Crystal	Space group	Method	Energy above hull (E_hull) [meV per atom]	Cohesion energy [eV per atom]	Density [g/cm3]
BaGeV2O8	P-3	r²SCAN	0.0	5.75	4.27